First-principles data

Crystal & Space group & Case & Functional & Remark & ΔE$_{sub}$ [eV] \\
\hline
LiZrPdAl & F$\bar{4}$3m & point defect Ta$_{\mathrm{Zr}}$, 1 in 8 & HSE & doubtful: it includes the strain energy of another functional's geometry & 1.91 \\
delafossite YCuO2 & R-3m & Pb substituting for Y, 1 in 7 & SCAN & doubtful: it includes the strain energy of another functional's geometry & 7.77 \\
Ga$_{3}$N$_{2}$As & P6$_{3}$mc & point defect Mg$_{\mathrm{Ga}}$ (next to 4 N), 1 in 24 & PET-OMat-S (machine-learned potential) & - & -1.68 \\
Ti$_{2}$NbAl$_{3}$ & Cmmm & point defect Zn$_{\mathrm{Al}}$ (next to 4 Al, 2 Nb and 6 Ti), 1 in 18 & r²SCAN & - & 0.48 \\
Zn$_{4}$Se$_{3}$Te & Pmm2 & point defect I$_{\mathrm{Te}}$, 1 in 4 & rVV10 & - & 0.20 \\
KNaSr2Cl6 & R3 & Rb substituting for K, 1 in 4 & AM05 & - & -0.02 \\
In$_{3}$Ga$_{2}$Al$_{3}$As$_{8}$ & Cm & point defect Sn$_{\mathrm{Ga}}$ (site 1 of 2), 1 in 6 & GGA-PBEsol & doubtful & 0.84 \\
n = 2 Ruddlesden–Popper Sr$_{3}$Ti$_{2}$O$_{7}$ & - & point defect Bi$_{\mathrm{Sr}}$ (12-fold site), 1 in 6 & GGA-PBEsol & - & 5.56 \\